compound	system	theory	remark	result
amorphous InGaZnO4	O atom (bonded to 4 In; 2.79 Å from the defect) at interstitial H (charge -1; as H on metal; nearest metals Zn at 1.8 Å, In at 1.8 Å, In at 2.6 Å, In at 3.2 Å and Ga at 3.3 Å)	r2SCAN	such values missed their lab check; a learned potential made the glass; usually not the lowest form at this charge; includes a lasting rearrangement of the glass	quadrupole coupling C_Q of ¹⁷O 3.02 MHz; field-gradient asymmetry η 0.50
amorphous oxide with a metal composition of In:Ga:Zn = 1:3:2	O atom (bonded to 2 Ga and 2 Zn; to 1 Ga and 3 Zn without the defect; 1.65 Å from the defect) at an O vacancy holding one H (charge -1; as H on metal; the missing O was bonded to 1 Ga and 3 Zn; nearest metals Ga at 1.6 Å, Zn at 1.6 Å, Ga at 2.0 Å, Ga at 3.2 Å and Ga at 3.3 Å)	LAK on r2SCAN geometries	such values missed their lab check; a learned potential made the glass; it may ionize in a larger cell; metals trap two of the electrons, and in HSE06 such forms are almost never as stable as charge +1; the sign means little, as η is near 1	quadrupole coupling C_Q of ¹⁷O 2.65 MHz